When a F atom occupying an O lattice site (FO) in C-type yttrium(III) oxide (charge 0, spin 1/2, about C1 symmetry, nucleus: Y with 6 O at 2.24 to 2.37 Å, 3.67 Å from the atom with the most spin) is calculated with r2SCAN on HSE06 geometries (remark: hardly checked against measurements for such a metal; this charge is never the stable one; the orbital term is left out, and may be large; the isotropic part lacks core polarization), the ⁸⁹Y isotropic hyperfine coupling constant is -18.5 MHz and the Y-89 axial HFCC b (A∥ = a_iso + 2b) is -2.92 MHz.